compound, symmetry, theory, long-wavelength refractive index, high-frequency dielectric constant ε∞, refractive index n (λ = 589 nm), double refraction at long wavelengths, birefringence (λ = 589 nm), energy at which direct absorption first reaches 1 per micrometre [eV]
rhombohedral UOSeI, "R3m, No. 160", r2SCAN+rVV10 shifted to the HSE06 gap, 3.26, 10.7, 3.37, 0.271, 0.316, 1.21
monoclinic C12H6N2O2S2, "P2_1/c, No. 14", r2SCAN+rVV10 shifted to the HSE06 gap, 2.23, 4.97, 2.19, 0.272, 0.596, 1.61